DFT results

K3HoBr6 (space group P21/c) by r²SCAN+rVV10 -> valence-band hole effective mass at an angle of 2° to the reciprocal axis c* 7.6 m0, hole eff. mass (b direction) 24 m0, hole effective mass at 2° from the a axis 29 m0
BaCdIn₂Cl₆ (space group R3̄) by r²SCAN+rVV10 shifted to the HSE06 gap -> energy at which direct absorption first reaches 1 per micrometre 4.12 eV, calculated offset of the absorption onset above the band gap 0.25 eV, energy at which direct absorption first reaches 10 per micrometre 4.28 eV, α_direct at λ = 589 nm 0.00 per μm, ideal solar conversion efficiency of a 0.5 micron thick PV cell without phonon-assisted absorption 0.0 %
K₃NaOs₂O₉ (space group P6₃/mmc) by r2SCAN meta-GGA -> size of the spin moment per osmium atom with spin-orbit interaction included 0.33 Bohr magnetons
RbHgSbCl₆ (space group P312), 121Sb Mössbauer spectrum by r²SCAN+rVV10 -> isomer shift (IS) at the Sb site relative to InSb -10.88 mm/s, eQV_zz(Sb) -0.02 mm/s, Sb-site V_zz 0.054 ×10²¹ V/m², η_Q(Sb) 0.00
AgInSn3 (space group C2/m) by r2SCAN meta-GGA -> CIE 1976 lightness 91, color coordinate a* 0.00, b* coordinate in CIELAB colour space -1, chroma in the CIE L*a*b* colour space 1
Rb4Ce3US8 (space group R-3m) by r²SCAN+rVV10 -> magnetization 0.15 T
YMgPt₄Al₂ (space group R3̄m) by r2SCAN meta-GGA -> stiffness coefficient c11 241 GPa, stiffness coefficient c12 124 GPa, stiffness coefficient c13 103 GPa, stiffness coefficient c33 152 GPa, stiffness coefficient c44 54.1 GPa, stiffness coefficient c14 -13.4 GPa
Sc₆Ru₅ (space group Immm) by r2SCAN meta-GGA -> mean Bader charge on scandium atoms 1.44 e, mean Bader charge on ruthenium atoms -1.73 e